Calculated properties

Task: estimate the r2SCAN+rVV10 result for a shorted metal-ferroelectric-metal structure of Pca2_1 Hf0.5Zr0.5O2(001) with O-terminated IrO2(100) as top and bottom electrodes (8 cation planes thick, ordered alloy, rutile IrO2 strained to fit the film, abrupt single-domain model, polarization counted from cubic fluorite, polarized from bottom to top, with one O moved from the film's outermost layer into the electrode at the bottom interface, one per 79 Å², neutral cell) (remark: not checked against measurements; the defect is spread over several sites; an unfinished lab check has two electrodes in the wrong order; the film became distorted at an interface).
Answer: energy cost of moving the O atom from the film into the electrode 5.30 eV

Task: estimate the r2SCAN+rVV10 result for a shorted capacitor of polar (Pca21) Hf0.5Zr0.5O2 (001) between Rh(110) electrodes (8 cation planes thick, ordered alloy, fcc Rh strained to fit the film, abrupt single-domain model, polarization counted from cubic fluorite, polarized from bottom to top, with one O moved from the film's outermost layer into the electrode at the bottom interface, one per 79 Å², neutral cell) (remark: not checked against measurements; the moved atom left the layer that it was put in; an unfinished lab check has two electrodes in the wrong order).
Answer: energy cost of moving the O atom from the film into the electrode 2.36 eV